Computed values

BaZn(CO3)2 (R3) by r2SCAN+rVV10 => formation enthalpy -2.03 eV/atom